Computed values

According to transition-state theory on rev-vdW-DF2//r²SCAN+rVV10, the reaction Hf(NMe2)4 → Hf(NMe2)3* + NMe2* (Hf(NMe2)4 = tetrakis(dimethylamido)hafnium) at a full inhibitor layer of thiophene (bound by thiophene → C4H4S*; 2.7 per nm²) on clean (110) facet of W (supercell area 1.48 nm², p_gas = 10 Pa) (remark: not checked against measurements; with estimated vibrations) has a base-10 logarithm of the unimolecular rate constant from the adsorbed state in s⁻¹ at 250 °C of -6.7.
According to transition-state theory on optB88-vdW//r²SCAN+rVV10, the reaction Ru(tmm)(CO)3 → Ru(tmm)(CO)2* + CO* (Ru(tmm)(CO)3 = tricarbonyl(trimethylenemethane)ruthenium) at a full inhibitor layer of acetic acid (bound by AcOH → C2H3O2* + ½ H2; 7.6 per nm²) on clean (0001) facet of Ru (supercell area 1.57 nm², p_gas = 10 Pa) (remark: not checked against measurements; a surface atom is drawn up, over an unknown barrier; from a constrained structure, not a true saddle; its electronic state is in doubt; other bonds change too; with estimated vibrations) has a base-10 logarithm of the unimolecular rate constant from the adsorbed state in s⁻¹ at 250 °C of -43.3.
At the transition-state theory on optB88-vdW//r²SCAN+rVV10 level, the reaction Ti(NMe2)4 → Ti(NMe2)3* + NMe2* (with further changes of bonds; Ti(NMe2)4 = tetrakis(dimethylamido)titanium) on Cu2O(100) with 5.6×10¹⁴ cm⁻² bridging OH (copper native oxide model) (supercell area 1.43 nm², p_gas = 10 Pa) (remark: r2SCAN+rVV10 missed its lab check on sticking probabilities; with estimated vibrations) shows a base-10 logarithm of the unimolecular rate constant from the adsorbed state in s⁻¹ at 250 °C of 3.1.
According to transition-state theory on optB88-vdW//r²SCAN+rVV10, the reaction O-H* + MoO2Cl2 → O-MoO2Cl* + HCl at a full inhibitor layer of hexanethiol (bound by HexSH + OH* → C6H13S* + H2O; 4.5 per nm²), less one molecule per cell, on amorphous Al2O3 film surface with an areal OH density of 7.2/nm² (supercell area 1.11 nm², p_gas = 10 Pa) (remark: not checked against measurements; from a constrained structure, not a true saddle; one patch of a glass that a learned potential made; the slab has a lower form; with estimated vibrations) has a base-10 logarithm of the unimolecular rate constant from the adsorbed state in s⁻¹ at 400 °C of 4.7.
According to transition-state theory on HSE06-D3(BJ)//r²SCAN+rVV10, the reaction [C4H7O2]* + HfCl4 → Cl* + [C4H7O2]HfCl3 at a full inhibitor layer of butanoic acid (bound by nPrCOOH + NH2* → C4H7O2* + NH3; 4.3 per nm²) on a-Si3N4 with 4.3 NH2/nm² and 4.3 NH/nm² (supercell area 1.16 nm², p_gas = 10 Pa) (remark: not checked against measurements; a higher saddle may lie on the way; an unconfirmed saddle; its edge-sharing tetrahedra may be unusually reactive; one patch of a glass that a learned potential made; the slab has a lower form; with estimated vibrations) has a base-10 logarithm of the unimolecular rate constant from the adsorbed state in s⁻¹ at 250 °C of -17.5.
At the transition-state theory on HSE06-D3(BJ)//r²SCAN+rVV10 level, the reaction O-H* + Mo(cht)(CO)3 → O-Mo(CO)3(cht·H)* (Mo(cht)(CO)3 = tricarbonyl(cycloheptatriene)molybdenum) at a full inhibitor layer of trimethoxy(propyl)silane (bound by Si(nPr)(OMe)3 + H* → SiC5H13O2* + CH4O; 2.8 per nm²) on amorphous SiO2 with 4.1 OH per nm² (1.45 nm² cell, gas at 10 Pa) (remark: not checked against measurements; from a constrained structure, not a true saddle; one patch of a glass that a learned potential made; the slab has a lower form; with estimated vibrations) shows a base-10 logarithm of the unimolecular rate constant from the adsorbed state in s⁻¹ at 250 °C of -16.5.
According to transition-state theory on optB88-vdW//r²SCAN+rVV10, the reaction Mo(C6H6)2 → C12H11Mo* + H* (by C-H scission, on the surface's metal atoms) at a full inhibitor layer of acetylacetone (enol) (bound by Hacac → C5H7O2* + ½ H2; 3.4 per nm²), less one molecule per cell, on pristine (100) surface of TiN (supercell area 1.78 nm², p_gas = 10 Pa) (remark: not checked against measurements; from a constrained structure, not a true saddle; its electronic state is in doubt; with estimated vibrations) has a base-10 logarithm of the unimolecular rate constant from the adsorbed state in s⁻¹ at 250 °C of -15.6.
At the transition-state theory on rev-vdW-DF2//r²SCAN+rVV10 level, the reaction Zr(NMe2)4 → Zr(NMe2)3* + NMe2* (Zr(NMe2)4 = tetrakis(dimethylamido)zirconium) at a full inhibitor layer of acetic acid (bound by AcOH → C2H3O2* + ½ H2; 6.7 per nm²) on clean (111) facet of Cu (supercell area 1.48 nm², p_gas = 10 Pa) (remark: not checked against measurements; an unconfirmed saddle; the inhibitors move aside, over an unknown barrier; with estimated vibrations) shows a base-10 logarithm of the unimolecular rate constant from the adsorbed state in s⁻¹ at 250 °C of -5.3.
At the transition-state theory on rev-vdW-DF2//r²SCAN+rVV10 level, the reaction O-H* + Ru(dmbd)(CO)3 → O-Ru(CO)3(dmbd·H)* (Ru(dmbd)(CO)3 = tricarbonyl(2,3-dimethylbutadiene)ruthenium) on amorphous HfO2 film surface with an areal OH density of 6.7/nm² (supercell area 1.19 nm², p_gas = 10 Pa) (remark: this method missed its lab check on sticking probabilities; a lower path may exist; one patch of a glass that a learned potential made; with estimated vibrations) shows a base-10 logarithm of the unimolecular rate constant from the adsorbed state in s⁻¹ at 250 °C of -3.7.